When the 197Au Mössbauer spectrum of Hf4AuAlN2 in P-6m2 is calculated with r2SCAN meta-GGA, the Mössbauer quadrupole splitting of gold is -5.67 mm/s, the main component V_zz of the EFG tensor at Au is -53.4 ×10²¹ V/m² and the Au quadrupolar asymmetry parameter η_Q is 0.00.
When 193Ir Mössbauer spectroscopy of LaNiIrGa₂ in I-4m2, No. 119 is calculated with r2SCAN meta-GGA, the Mössbauer quadrupole splitting of iridium is -0.62 mm/s, the main component V_zz of the EFG tensor at Ir is -4.04 ×10²¹ V/m² and the Ir quadrupolar asymmetry parameter η_Q is 0.00.
We ran r2SCAN+rVV10 with HSE06 band edges on Mn on Ga's site in CdGaSbSe in R3m (in the growth that favours it most) and found that its formation energy ΔE_f with the Fermi level at the center of the bandgap is 0.90 eV.
We ran r2SCAN meta-GGA on Y5AlGe2 in I4/mcm and found that its maximum ρλ over the transport axes is 60.8 ×10⁻¹⁶ Ω m².
We ran r2SCAN meta-GGA on 193Ir Mössbauer spectroscopy of CaIrGa₃Al in Pmma, No. 51 and found that its Mössbauer quadrupole splitting of iridium is -0.26 mm/s, its main component V_zz of the EFG tensor at Ir is -1.67 ×10²¹ V/m² and its Ir quadrupolar asymmetry parameter η_Q is 0.06.
When electrons in Sc2TiRh5B2 in P4/mbm is calculated with r2SCAN+SOC (remark: The undoped crystal's own electrons and holes change the coefficient by 10 μV/K or more up to 10²¹ per cm³ at 300 K, up to 10²¹ at 600 K and up to 10²¹ at 900 K, and the second set's often at heavier doping and lower temperature too. Those values hang on the overlap, and on giving electrons and holes the same relaxation time. r2SCAN can close a real gap), the maximum power factor per unit relaxation time (PF/τ) at 900 K is 3.7 ×10¹⁰ W/(m K² s).
We ran r2SCAN with HSE06 band edges on interstitial O (Oᵢ) in Ba₄Ti₃O₁₀ in Fmm2, No. 42 and found that its ZPL of the conduction-band-to-defect transition (initial charge state -1) is 1.94 eV, its reorganization energy for electron capture by the q = -1 defect is 1.14 eV, its avg. phonon energy (e⁻ capture at q = -1) is 55 meV, its lower-bound estimate of the Huang–Rhys parameter S for electron trapping in charge state -1 is 20.6, its classical barrier for electron capture by multiphonon emission at a center of charge -1 is 0.14 eV and its PL peak position for radiative electron capture by the -1 charge state is 0.80 eV.
We ran r2SCAN with HSE06 band edges on Sr-site vanadium in ordered Ba₀.₂₅Sr₀.₇₅F₂ in Pm-3m, No. 221 and found that its free-to-bound emission linewidth at room temperature (hole capture in charge state 0) is 0.86 eV.